First-principles data

formula	space group	system	method	remark	result
gas-phase ion-pair formation e⁻ + InMe2(PH3) → InMe2⁻ + PH3⁺ + e⁻	-	-	B2GP-PLYP-D3(BJ)//ωB97X-D3(BJ)	not checked against measurements	thermochemical threshold at 0 K 8.71 eV
h-BN	P63/mmc	Mg on B's site, at the measured lattice, charge -1	r²SCAN	such values missed their lab check, which had only other elements	initial-state B 1s core-level binding energy shift relative to the pristine crystal for an atom 2.5 Å from the defect center -1.69 eV; initial-state EB(defective) − EB(pristine) for B 1s, averaged over 5 atoms 2.6 Å from the defect center -1.69 eV; initial-state EB(defective) − EB(pristine) for B 1s, averaged over 3 atoms 3.2 Å from the defect center 0.01 eV
bare WC(0001), ending in W	-	MoCl5 adsorbed, lateral cell area: 0.88 nm²	rev-vdW-DF2//r²SCAN+rVV10	not checked against measurements; a lower, reacted state exists; the adsorbed molecule has a nearly broken bond	adsorption energy for molecular (undissociated) adsorption, negative if favorable -5.95 eV
self-trapped hole center in the peroxide configuration (q = +2) in amorphous In-Ga-Zn oxide (3:2:1 cation ratio)	-	localized within a few Å of an O site at the valence band maximum, originally coordinated by two Zn (1.89, 1.95 Å) and one In (2.00 Å)	HSE	a learned potential made the glass; not checked against measurements, and a related check on crystals missed; one site in one model	(0/2+) level's depth below the conduction band minimum 1.66 eV; (0/2+) level relative to the valence band maximum 0.88 eV